adsorbate-free Au(111) surface, ordered monolayer of the phosphonic acid C11H23O3P (R-PO(OH)2 → RPO3H* + ½ H2, R = undec-10-enyl), surface density 3.92 molecules per nm², 2 in each cell by optB88-vdW on rev-vdW-DF2 geometries (remark: not checked against measurements; without the herringbone reconstruction) -> SAM formation energy per molecule vs the unfunctionalized surface and gas-phase precursor (negative if exothermic) -1.64 eV